Calculated properties

When Sr2RhIrGe2 (Ibam) is calculated with r2SCAN+rVV10, the N(EF) including spin-orbit coupling is 0.47 per eV per atom.

We ran r²SCAN on ordered IrGe0.25Si0.75 (Pm) and found that its N(EF) including spin-orbit coupling is 0.46 per eV per atom.

When CoIrMnNb (Pmmm) is calculated with r²SCAN, the N(EF) including spin-orbit coupling is 0.46 per eV per atom and the binding energy per atom relative to free atoms (SOC included) is 5.47 eV per atom.

We ran r²SCAN on Ta3V4Sn (P4/mmm) and found that its N(EF) including spin-orbit coupling is 0.63 per eV per atom.

When Ba2GePt (Amm2) is calculated with r²SCAN, the N(EF) including spin-orbit coupling is 0.42 per eV per atom.

We ran r²SCAN on AuGa4La2Pd3 (P-4m2) and found that its N(EF) including spin-orbit coupling is 0.63 per eV per atom.

When Nb3Au2 (I4/mmm) is calculated with r²SCAN, the N(EF) including spin-orbit coupling is 0.70 per eV per atom.

When SrSbS3 (Pnma) is calculated with r²SCAN, the N(EF) including spin-orbit coupling is 0.25 per eV per atom.